Calculated properties

Task: estimate the r2SCAN+rVV10 result for In7GaP8 (F-43m).
Answer: hydrogenic donor binding energy 8.0 meV, orbit radius of a donor electron in the hydrogenic model 72.0 angstrom and static dielectric constant for point-charge screening 12.5